zinc-blende Ge0.5Si0.5, interstitial oxygen (O_i), ordered model, charge q = 0, n_def = 1×10²⁰ cm⁻³; PBEsol (partly with r2SCAN force constants) + T-matrix and Boltzmann transport (remark: the same calculation in r2SCAN missed its lab check; from a small supercell, whose images affect the defect strongly; the real, disordered material conducts heat much less well; rough, as an atom is too loosely held to be harmonic); κL (300 K, massless defect, IFC perturbation only): 60.2 W/(m K)
3C-SiC [F-43m], K on Si's site, charge +1, 2 unpaired electrons, no free-carrier scattering; HSE06 (partly with r2SCAN force constants) + T-matrix and Boltzmann transport (remark: the same calculation in r2SCAN missed its lab check on dopants that give free carriers; the defect's scattering is probably a little low; leaves out scattering by the defect's spin or reorientation; may not be converged in the phonon mesh); lattice thermal conductivity at 300 K for a defect concentration of 1 × 10¹⁷ cm⁻³: 537 W/(m K); κL at 300 K with 1 × 10¹⁸ defects/cm³: 507 W/(m K); kL (300 K, defect conc. 1e19 cm⁻³): 399 W/(m K); lattice thermal conductivity at 300 K for a defect concentration of 1 × 10²⁰ cm⁻³: 210 W/(m K)
C [Fd-3m], Se on C's site, neutral; HSE06 (partly with r2SCAN force constants) + T-matrix and Boltzmann transport (remark: the same calculation in r2SCAN missed its lab check; rough, as it's largely extrapolated to long waves; from a small supercell, whose images affect the defect strongly; rough, as an atom is too loosely held to be harmonic; rough, as it relaxed to another structure than r2SCAN's; that move may be an artifact of one k-point; rough, as its distortion may be an artifact of one k-point); kL (300 K, defect conc. 1e21 cm⁻³): 44.5 W/(m K)
cubic In2O3, interstitial iron (Fe_i), net charge: +3, unpaired electrons: 5, free-carrier scattering omitted; HSE06 (partly with r2SCAN force constants) + T-matrix and Boltzmann transport (remark: the same calculation in r2SCAN missed its lab check on dopants that give free carriers; the defect's scattering is probably a little low; leaves out scattering by the defect's spin or reorientation); lattice thermal conductivity at 300 K for a defect concentration of 1 × 10¹⁷ cm⁻³: 12.7 W/(m K); κL at 300 K with 1 × 10¹⁸ defects/cm³: 12.5 W/(m K); kL (300 K, defect conc. 1e19 cm⁻³): 11.1 W/(m K); lattice thermal conductivity at 300 K for a defect concentration of 1 × 10²⁰ cm⁻³: 6.89 W/(m K)